Computed values

With Boltzmann equation in PET-MAD, on a structure that the potential relaxed and DFT didn't, we obtain for InSbSi2Te6 (P312) (temperature: 300) a mean LTC at 300 K (phonon Boltzmann equation, machine-learned force field) of 2.05 W/m-K, a highest principal lattice thermal conductivity at 300 K from the Peierls–Boltzmann equation with a machine-learned force field of 2.74 W/m-K, a lattice thermal conductivity along the least conductive direction at 300 K (BTE, machine-learned potential) of 0.67 W/m-K, a highest-to-lowest directional ratio of lattice thermal conductivity κ_l at 300 K obtained by solving the BTE with a machine learning potential (MLP) of 4.09, an average isotopically pure lattice thermal conductivity at 300 K (BTE, machine-learning potential) of 2.06 W/m-K and a mode-averaged relative phonon linewidth ⟨Γ/ω⟩ (MLFF + BTE, 300 K) of 2.06 %.